Computed values

compound	space group	case	theory	remark	result
amorphous indium-gallium oxide (1:5 In:Ga)	-	O atom (bonded to 3 Ga; 3.00 Å from the defect) at an O vacancy (charge +2; the missing O was bonded to 1 In and 3 Ga; nearest metals In at 2.0 Å, Ga at 2.2 Å, Ga at 2.4 Å, Ga at 2.8 Å and Ga at 3.3 Å)	HSE06 on r²SCAN geometries	such values missed their lab check; a learned potential made the glass; includes a lasting rearrangement of the glass	nuclear quadrupole coupling constant C_Q of ¹⁷O 5.85 MHz
GeEt4 adsorbed on bare Cu(111)	-	not dissociated, surface concentration 0.67E14 cm-2	r²SCAN+rVV10	-	E_def(surface) 0.00 eV; molecular deformation energy on adsorption 0.04 eV; E_int between the deformed adsorbate and surface -0.89 eV; E_ads,nl (nonlocal dispersion part of the adsorption energy) -0.60 eV
the aqueous conversion of [Ta(C2H3O2)(OH)4(H2O)] (octahedral, singlet, ligand bound by 1 carboxyl O) to [TaO(C2H3O2)(OH)2(H2O)] (octahedral, singlet, ligand bound by 2 carboxyl O)	-	balanced by liquid water; ligand, in any protonation state: acetate	r²SCAN-D4/SMD//B3LYP-D4 with no outer waters	not checked against measurements	ΔG° at 25 °C 23.3 kJ mol⁻¹
α-aluminium oxide	R-3c	Cl(O)-N(O), charge state +2	r²SCAN	such values missed their lab check, which had only other elements	Al 2p initial-state CLS (binding-energy scale, perfect-crystal reference) of one atom at a distance of 3.7 Å from the defect centre 1.02 eV